DFT results

compound; space group; case; functional; E_vac − E_F [eV]
(110)-oriented tetragonal intermetallic Mg2Pd3Zn surface; P4/mmm; 8.4 Å film; WC; 4.2